Calculated properties

DFT-PBEsol gives ordered Ba0.5Ca0.5(110) in #221 (13.1 Å thick film) a mean nearest-neighbor separation of 3.904 angstrom, a height difference between the highest and lowest nuclei in the film of 10.13 angstrom and a minimum atomic pair distance r_min of 3.872 angstrom. DFT (LDA) predicts that a sheet of BN in Fmm2 (4 layers) has a calculated E_g of 3.52 eV. In the lab, BN (hexagonal, P63/mmc) shows a band gap of 5.9 eV (monolayer, 298 K, approximate value). SevenNet-l3i5 (machine-learned potential) predicts that InCuAu(001) in #63 (4.5 Å thick film) has a surface energy per unit area of 0.74 J m⁻². DFT (LDA) predicts that Ga3NAs2(100) in #44 (7.6 Å thick film) has a calculated minimum direct band gap of 1.135 eV. DFT (r2SCAN) predicts that a sheet of 1T-HfSe2 in P-3m1 (4 layers) has an electron affinity χ of 5.09 eV. DFT-PBEsol predicts that Sb substituting for Zn (site 1 of 2) in ordered Cd0.5Zn0.5S in #156 (site fraction 1/8) (remark: doubtful: the moment doesn't fit the electron count, so bands are partly filled on this k-mesh) has a calculated maximum bandgap in the neighbourhood of the Fermi energy of 0.621 eV and a calculated energy gap between occupied and unoccupied states of 0.000 eV. r2SCAN+D3(BJ) gives ZrHf2SSe5 in #8 an a-axis lattice constant of 19.41 angstrom, a cell length b of 3.741 angstrom, a lattice parameter c of 6.151 angstrom, a mass density of 6.507 g/cm^3, a mean nearest-neighbor separation of 2.619 angstrom and a conventional unit-cell parameter β of 90.17 deg. DFT (LDA) predicts that the (10-10) surface of Pb3SeTe2 in P-3m1 (11.6 Å film) has an electron affinity χ of 4.42 eV. DFT-PBE predicts that ordered SnS0.5Te0.5 in #166 has a volume per atom of 28.6 Å³ per atom. DFT (LDA) predicts that GaLiNa2As2(110) in #64 (9.2 Å thick film) (remark: doubtful: it includes the strain energy of another functional's geometry) has a surface energy per unit area of 0.65 J m⁻². DFT (LDA) predicts that W2SSe3 in P3m1 has a calculated maximum bandgap in the neighbourhood of the Fermi energy of 0.872 eV and a calculated energy gap between occupied and unoccupied states of 0.872 eV. DFT-PBE gives MnBaGe(100) in #129 (3.9 Å thick film) (remark: doubtful: it includes the strain energy of another functional's geometry) a surface energy per unit area of 0.82 J m⁻².